PBEsol predicts that aluminium nitride (AlN) in P6_3mc (wurtzite-type, sheared along [-12-10] on (10-11) with the remaining stresses relaxed to zero) has a Cauchy shear stress τ under 21% shear deformation of 19.1 GPa, a Cauchy shear stress τ under 23.6% shear deformation of 19.6 GPa, a Cauchy shear stress τ under 24.5% shear deformation of 19.6 GPa, a Cauchy shear stress τ under 26.2% shear deformation of 19.0 GPa and a Cauchy shear stress τ under 28% shear deformation of 16.8 GPa.